With r2SCAN+U, we obtain for monoclinic AgMnF5 [C2/c, monoclinic] a formation enthalpy of -2.2 eV atom⁻¹.

Calculations on tetragonal CsAuF3 [I4/mmm, tetragonal] with r2SCAN yield a formation enthalpy of -1.9 eV atom⁻¹.

With r2SCAN+U+rVV10, we obtain for orthorhombic CoMnO2 [Pna2_1, orthorhombic] a formation enthalpy of -1.6 eV atom⁻¹.

With r2SCAN, we obtain for tetragonal KLiNiO2 [P4/nmm, tetragonal] a formation enthalpy of -1.4 eV atom⁻¹.